Simulation summary

With DFT-r2SCAN, we obtain for CaHg₂O₂ in C2/m a bulk elastic modulus of 51 GPa. Calculations on the (001) surface of AcNbO4 in Pnma with r2SCAN+rVV10 yield a surface energy γ of 0.7 J m-2. With r2SCAN+U+rVV10, we obtain for Ni₄Re₂O₁₁ in P321 a cell volume per atom of 13 A^3/atom. With DFT-r2SCAN, we obtain for ZrOS in P213 a bulk elastic modulus of 143 GPa.